DFT results

Calculations on Al on the Pb site in A15 Nb3Pb (substitution level 1/8) with r2SCAN yield a lattice constant a of 5.332 Å, a mean distance from the doped site to its 12 nearest neighbours of 2.880 Å and a change in volume per atom of -1.023 %.